Computed values

AgSbS2 (P2/c) / DFT-LDA (remark: doubtful: it includes the strain energy of another functional's geometry) / energy of formation: -0.22 eV per atom [experimental value: AgSbS2 (phase not stated): formation enthalpy -103 kJ/mol (298 K, EMF)]
Mn3Ni (I4/mmm), (100) surface, 3.5 Å film / AM05 / net moment: 3.11 μB per atom
BaSrIrBiO6 (P1) / HSE06 hybrid DFT / largest spin moment on one atom: 1.019 μB
SiC (Amm2), (010) surface, 6.3 Å film / DFT-LDA / computed band gap: 0.00 eV [experimental value: bulk SiC (phase not stated): band gap 3.0 eV (indirect)]
GaAl2As3 (P6_3mc), Ge-for-As substitution (next to 4 Al), on 1 of 24 sublattice sites / WC (remark: doubtful) / net spin moment of the cell: 0.470 μB / largest spin moment on one atom: 0.045 μB
ZrPbO4 (I4_1/a), (110) facet, 7.4-Å-thick slab / HSE06 hybrid DFT / ionization potential: 7.23 eV
LaAgZn2 (Fm-3m), (110) facet, 4.8-Å-thick slab / r2SCAN meta-GGA / work function: 3.21 eV
IrAl3 (Cmcm), (001) facet, 12.7-Å-thick slab / DFT (PBEsol) / density of states within about 0.2 eV of the Fermi level: 0.423 states/eV per atom
magnesium sesquicarbide (C2/m), (100) facet, 4.7-Å-thick slab / r2SCAN meta-GGA / ionization potential: 4.33 eV
BaCaCo5Ge4 (Cm) / DFT (PBEsol) / mean distance from Ba to its 11 nearest neighbours: 3.313 Å / mean distance from Ca to its 11 nearest neighbours: 3.196 Å
PtNiCuAl3 (P3m1), neutral Cu on the Pt site, 36 atoms per supercell, pure elements as reference / HSE06 hybrid DFT (remark: doubtful: it includes the strain energy of another functional's geometry) / defect formation energy: 2.07 eV
Nb5WC2N4 (Imm2), Ta-for-Nb substitution (site 1 of 3), on 1 of 10 sublattice sites / PET-MAD-S 1.6 (machine-learned potential) / substitution energy: -0.06 eV
SrCu2AsSb (P4/nmm) / r2SCAN meta-GGA / density of states within about 0.2 eV of the Fermi level: 0.369 states/eV per atom
MgMn2O8, two-dimensional crystal / PBEsol+U / ionization potential: 8.35 eV
Fe5Co2Ni5 (C2/m) / HSE06 hybrid DFT / computed band gap: 0.00 eV
ZrTiSn2S8 (P2/m), Cl substituting for S (next to 2 Sn and 1 Ti), 1 in 16 / HSE06+D3(BJ) (remark: doubtful: it includes the strain energy of another functional's geometry) / substitution energy: -0.68 eV